the SiH3OH* fragmentation step giving SiH3* + OH* on an Mo(110) slab was studied in optB88-vdW//rev-vdW-DF2 (remark: the same calculation in rev-vdW-DF2 missed its lab check; it probably has a faster way to split), where its transition-state energy relative to the adsorbed reactant equals 0.58 eV and its TS energy vs. gas-phase reactant equals -1.82 eV.